Within hybrid DFT (HSE06), the Sc–La complex (Sc_Hf–La_Zr) in ordered Hf₀.₅Zr₀.₅O₂ in Pc, No. 7 (polar orthorhombic phase, Hf and Zr in alternate (001) planes, charge -1, spin 1/2, about C1 symmetry, nucleus: O with 2 Zr at 2.04 to 2.17 Å and 1 Hf at 2.14 Å, 4.64 Å from the atom with the most spin) (remark: this charge is never the stable one) is found to have an oxygen-17 hyperfine interaction tensor eigenvalue closest to zero of 0.37 MHz, a principal component of A(¹⁷O) with the second-largest magnitude of 0.51 MHz, a largest-magnitude principal value of the ¹⁷O hyperfine tensor of -7.97 MHz and an A_iso^core(¹⁷O) of 2.25 MHz.